First-principles data

PET-OMat-S (machine-learned potential) gives Hg2SSe (space group No. 156) a volume per atom of 28.9 Å³/atom.